ωB97X-D3(BJ) predicts that the transition state of the gas-phase abstraction ScCp2Cl + SiCl3 → ScCp2 + SiCl4 (doublet pathway) has a d(Sc–Cl) of the breaking bond of 3.06 Å, a MBO(Sc–Cl) for the breaking bond of 0.24, a forming Si–Cl bond length of 2.16 Å and a Mayer bond order between the bond-forming Si and Cl atoms of 0.93.

ωB97X-D3(BJ) predicts that the pre-reaction complex of the gas-phase ligand exchange Sc(CH3)2Cl + Al(CH3)3 → Sc(CH3)3 + Al(CH3)2Cl (singlet spin state) has a Sc-Cl bond length (bond that breaks during the reaction) of 2.31 Å, a Sc-Cl Mayer bond order (bond broken by the reaction) of 1.04, an Al-C bond length (bond that breaks during the reaction) of 2.11 Å, an Al-C Mayer bond order (bond broken by the reaction) of 0.58, a separation of the scandium and carbon atoms between which the reaction forms a bond of 2.25 Å and a MBO of the Sc–C bond that forms in the reaction of 0.61.